{"formula": "Co3Rh3Ga2B", "sg": "P-62m", "xc": "r²SCAN", "ρ_calc [g/cm³]": 9.72, "decomposition energy (negative if stable) [meV per atom]": 151, "cohesive energy [eV/atom]": 4.98, "density of states at the Fermi level [per eV per atom]": 0.54}